First-principles data

According to r²SCAN+rVV10, a top Sr atom (originally bonded to 7 F) carrying 1 CH3COO (the surface has 1 F fewer) on SrF₂(111) (simulation cell with a 1.29 nm² cross-section parallel to the surface) has a Bader charge of the Sr atom of 1.72 e, a total Bader charge of the ligands of -0.86 e, an outward displacement of the Sr atom of -0.02 Å, a length of the Sr atom's shortest bond to the surface of 2.46 Å and a number of the Sr atom's remaining bonds to the surface of 6.